Simulation summary

HSE06-D3(BJ)//r2SCAN+rVV10 gives the reaction O-H* + Ru(dmbd)(CO)3 → O-Ru(CO)3(dmbd·H)* (Ru(dmbd)(CO)3 = tricarbonyl(2,3-dimethylbutadiene)ruthenium) on a-HfO<sub>2</sub> slab with 6.7 surface OH per nm² (lateral cell area: 1.19 nm²) (remark: not checked against measurements; one patch of a glass that a learned potential made) an E(adsorbed products) − E(separated reactants), with the surface annealed of -0.15 eV. rev-vdW-DF2 predicts that decomposition of adsorbed CCC to adsorbed C2 and adsorbed atomic carbon on the Rh(111) surface (remark: not checked against measurements) has a ΔE<sub>rxn</sub> (species adsorbed separately) of -0.23 eV. rev-vdW-DF2 predicts that the reaction SiFCH3* → CH3* + SiF* on Si-terminated IrSi(011) (axes b < a < c) (remark: not checked against measurements) has a ΔE<sub>rxn</sub> (species adsorbed separately) of 0.14 eV. rev-vdW-DF2 predicts that *CoH(PF<sub>3</sub>)<sub>4</sub> → *Co(PF<sub>3</sub>)<sub>4</sub> + *H on CoSi<sub>2</sub>(111) (Si-terminated) (remark: this method puts whole depositions too far uphill; the surface itself rearranges) has a ΔE<sub>rxn</sub> (species adsorbed separately) of 0.26 eV. rev-vdW-DF2 predicts that the reaction AlHCl* → AlCl* + H* on Mo(110) (remark: this method puts whole depositions too far uphill) has a ΔE<sub>rxn</sub> (species adsorbed separately) of -0.20 eV. optB88-vdW//r2SCAN+rVV10 predicts that the reaction HfCp(NMe2)3 → Hf(C5H5)(NMe2)2* + NMe2* (HfCp(NMe2)3 = (cyclopentadienyl)tris(dimethylamido)hafnium) on bare W(110) surface (lateral cell area: 1.13 nm²) (remark: not checked against measurements) has an E(adsorbed products) − E(separated reactants), with the surface annealed of -3.53 eV. optB88-vdW//rev-vdW-DF2 gives the reaction AlH2Cl* → AlH2* + Cl* on Ru(0001) (remark: this method puts whole depositions too far uphill) a ΔE<sub>rxn</sub> (species adsorbed separately) of 0.33 eV. rev-vdW-DF2//r2SCAN+rVV10 predicts that the reaction O-H* + Ge2H6 → O-GeH3* + GeH4 on amorphous SiO<sub>2</sub> with a methylated surface, used as a model of SiOCH, having 2.8 Si-CH<sub>3</sub> and 1.4 OH per square nanometer (lateral cell area: 1.45 nm²) (remark: not checked against measurements; one patch of a glass that a learned potential made; the slab may have a lower form) has a reaction energy to the adsorbed products, relative to the separated reactants of -0.35 eV, an energy of the separated products relative to the separated reactants of -0.05 eV and a byproduct desorption energy, E<sub>des</sub> of 0.30 eV. HSE06-D3(BJ)//r2SCAN+rVV10 with a ωB97M-V cluster correction gives the etch step (*Si)SiF3 + HF(g) + HF(g) → *SiH + HF(g) + SiF4(g) (HF breaking the last Si-Si back bond, with a second HF as the proton's relay; once the site has reacted with 2 HF) on H-Si(110) surface with each top Si atom singly terminated (periodic slab with a lateral area of 1.25 nm²) (remark: not checked against measurements; may include the relief of strain in an etched pit) an energy of the separated products relative to the separated reactants of -2.60 eV, a reaction energy from separated reactants to adsorbed products of -3.05 eV and a combined desorption energy of the two volatile products of 0.46 eV. rev-vdW-DF2 gives the reaction SiBr* → Br* + Si* on Si-terminated HfSi(210) (axes b < c < a) (remark: not checked against measurements) a ΔE<sub>rxn</sub> (species adsorbed separately) of -0.42 eV. optB88-vdW//rev-vdW-DF2 predicts that the reaction TiCpCl2* + AlH(CH3)2Cl* → Ti(CH3)CpCl2* + AlH(CH3)Cl* on Al-terminated γ-TiAl(110) (remark: this method puts whole depositions too far uphill; a bond is so stretched that an adsorbate may be little more than its pieces) has a ΔE<sub>rxn</sub> (species adsorbed separately) of 0.50 eV. rev-vdW-DF2//r2SCAN+rVV10 predicts that the reaction SiH3* + H* → SiH2* + H2(g) (elimination from an adsorbed fragment; the group's H leaves with the other site's H) at neighbouring atoms of two dimers in one row (Ge-SiH3 and Ge-H) on hydrogen-passivated (2×1) reconstruction of the germanium (001) surface, outside the reaction site (2.56 nm² slab cell) (remark: not checked against measurements; the path's product lies well above the lowest) has an energy of reaction to the separated products of 1.75 eV, a reaction energy to the adsorbed products, before desorption of 1.70 eV and an E<sub>des</sub> (product) of 0.05 eV. rev-vdW-DF2//r2SCAN+rVV10 predicts that the reaction Ru(chd)(CO)3 → RuC9H8O3* (in which its C bonds to the surface's O; Ru(chd)(CO)3 = tricarbonyl(1,3-cyclohexadiene)ruthenium) on hydroxylated m-ZrO<sub>2</sub>(-111) with 4.5 bridging OH/nm² (lateral cell area: 1.33 nm²) (remark: not checked against measurements) has a reaction energy to the adsorbed products, relative to the separated reactants of -0.19 eV. r2SCAN+rVV10 predicts that the reaction Si-N + NH3 → Si-NH2 + H-N of one molecule with one Si-N bond in hydrogenated amorphous silicon nitride (a-SiN:H, 20 at.% H, Si<sub>44</sub>N<sub>62</sub>H<sub>26</sub> supercell) (one representative bond, d(Si–N) = 1.71 Å, forming ∠Si–N–Si = 111° and 131°, attacked Si bound to 4 N, leaving N to 3 Si) (remark: this method missed its lab check on reaction energies; the glass is a bond-switching model; other bonds change too; the attacked bond doesn't fully break) has an energy of the product minus that of the free molecule plus the empty glass of 2.26 eV. r2SCAN+rVV10//rev-vdW-DF2 predicts that the reaction Ta(N(CH3)2)3(NH)* → Ta(N(CH3)2)2(NH)* + N(CH3)2* on N-terminated ε-TaN(10-11) (remark: this method puts whole depositions too far uphill) has a ΔE<sub>rxn</sub> (species adsorbed separately) of -0.94 eV. optB88-vdW//rev-vdW-DF2 predicts that the reaction Ti(cyclo[CCHCHCHCH])* → Ti* + cyclo[CCHCHCHCH]* on Si-terminated C49-TiSi2(021) (axes a < c < b) (remark: this method puts whole depositions too far uphill) has a ΔE<sub>rxn</sub> (species adsorbed separately) of 1.49 eV. RPBE//rev-vdW-DF2 gives the reaction Co(iPr-amd)2* → Co(CH3CH(CH2)NC(CH3)NCH(CH3)CH3)(iPr-amd)* + H* on Al/Co-terminated CoAl(110) (iPr-amd: N,N'-diisopropylacetamidinate) (remark: this method puts whole depositions too far uphill; the program warned about an electronic state; may be bound too weakly, as this method favours another spin) a ΔE<sub>rxn</sub> (species adsorbed separately) of -0.44 eV. RPBE//rev-vdW-DF2 gives the reaction Al(CH3)ClF* → Al(CH3)Cl* + F* on Al/Rh-terminated RhAl(110) (remark: this method puts whole depositions too far uphill) a ΔE<sub>rxn</sub> (species adsorbed separately) of 0.54 eV. rev-vdW-DF2 predicts that the reaction SiHBr* → SiBr* + H* on Si-terminated tetragonal WSi2(112) (remark: not checked against measurements; the surface itself rearranges) has a ΔE<sub>rxn</sub> (species adsorbed separately) of -0.18 eV. rev-vdW-DF2 gives the reaction CH2NH* → CH2* + NH* on Al-terminated θ-CuAl2(001) (remark: not checked against measurements) a ΔE<sub>rxn</sub> (species adsorbed separately) of -0.94 eV. r2SCAN+rVV10 predicts that the reaction Mo(CO)6 → Mo(CO)5* + CO at a full inhibitor layer of butanoic acid (bound by nPrCOOH + NH2* → C4H7O2* + NH3; 4.3 per nm²), less one molecule per cell, on non-crystalline Si<sub>3</sub>N<sub>4</sub> with 4.3 surface NH<sub>2</sub> and 4.3 surface NH per square nanometer (lateral cell area: 1.16 nm²) (remark: not checked against measurements; its edge-sharing tetrahedra may be unusually reactive; one patch of a glass that a learned potential made; the slab has a lower form) has a reaction energy to the adsorbed products, relative to the separated reactants of 0.85 eV. rev-vdW-DF2//r2SCAN+rVV10 gives the reaction Si2H5* → SiH2* + SiH3* (decomposition of an adsorbed fragment; the group's SiH3 moves to a surface Ge atom that is three or more bonds from its site, and its Si atom bonds to a surface Ge atom that is two bonds from its site) at the two atoms of one dimer (Ge-Si2H5 and Ge-H) on otherwise clean Si(001)-2×1, with its top layer of Ge (2.36 nm² cell) (remark: not checked against measurements; a state with two lone dangling bonds may have a lower, spin-polarized form) a reaction energy ΔE of 0.47 eV. r2SCAN+rVV10//rev-vdW-DF2 gives the SiClF<sub>3</sub>* ⟶ SiF<sub>3</sub>* + Cl* dissociation on the mixed Ru/Si-terminated (110) facet of RuSi (CsCl type) (remark: not checked against measurements) a ΔE<sub>rxn</sub> (species adsorbed separately) of -0.68 eV. RPBE//rev-vdW-DF2 predicts that the elementary step Mo(NH<sub>3</sub>)Cl<sub>5</sub>* → MoCl<sub>5</sub>* + NH<sub>3</sub>* on the Mo/N termination of β-Mo<sub>2</sub>N(001) (remark: this method puts whole depositions too far uphill; the program warned about an electronic state) has a ΔE<sub>rxn</sub> (species adsorbed separately) of -1.72 eV. RPBE//r2SCAN+rVV10 gives the etch step *AlH + *H → AlH2(g) (the Al is an adatom, and takes H from the terrace) on Al(111) with its terrace covered by 0.9 H per nm² (lateral cell area of 1.10 nm²) (remark: not checked against measurements; the initial surface has a lower form; the open-shell product is less sure) a net reaction energy after product desorption of 1.30 eV. r2SCAN+rVV10 gives the reaction H* + H* → H2(g) (recombinative desorption) at neighbouring atoms of two dimers in one row (Si-H and Si-H) on H-terminated Si(001)-(2×1) with a single C atom as the dimer partner of the first atom (2.36 nm² slab cell) (remark: not checked against measurements) an energy of reaction to the separated products of 2.39 eV, a reaction energy to the adsorbed products, before desorption of 2.34 eV and an E<sub>des</sub> (product) of 0.04 eV. r2SCAN+rVV10 gives the reaction HfCl4 → HfCl3* + Cl* at a full inhibitor layer of aniline (bound by aniline → C6H6N* + ½ H2; 4.5 per nm²), less one molecule per cell, on clean (100) surface of TiN (lateral cell area: 1.78 nm²) (remark: not checked against measurements) a reaction energy to the adsorbed products, relative to the separated reactants of -2.75 eV. optB88-vdW//rev-vdW-DF2 predicts that the reaction SiH2Cl2* → SiHCl2* + H* on Si-terminated ZrSi2(021) (axes c < a < b) (remark: not checked against measurements) has a ΔE<sub>rxn</sub> (species adsorbed separately) of -1.15 eV. rev-vdW-DF2 predicts that the reaction CH3CO* + O* → CH2CO* + OH* on Co(0001) (remark: not checked against measurements) has a ΔE<sub>rxn</sub> (species adsorbed separately) of 0.44 eV. r2SCAN+rVV10//rev-vdW-DF2 predicts that the reaction AlH(iPr-amd)* → Al(iPr-amd)* + H* on Al/Ni-terminated NiAl(110) (iPr-amd: N,N'-diisopropylacetamidinate) (remark: this method puts whole depositions too far uphill) has a ΔE<sub>rxn</sub> (species adsorbed separately) of -0.13 eV. r2SCAN+rVV10//rev-vdW-DF2 gives Al–Me-amd bond scission in Al(Me-amd)(CH<sub>3</sub>)* to Al(CH<sub>3</sub>)* + Me-amd* on the Al/Sc-terminated Al<sub>3</sub>Sc(111) slab (Me-amd: N,N'-dimethylacetamidinate) (remark: this method puts whole depositions too far uphill) a ΔE<sub>rxn</sub> (species adsorbed separately) of -0.08 eV. r2SCAN+rVV10//rev-vdW-DF2 predicts that *MoCl<sub>4</sub> → *MoCl<sub>3</sub> + *Cl on Mo<sub>3</sub>Si(110) (Si-terminated) (remark: this method puts whole depositions too far uphill) has a ΔE<sub>rxn</sub> (species adsorbed separately) of -0.47 eV.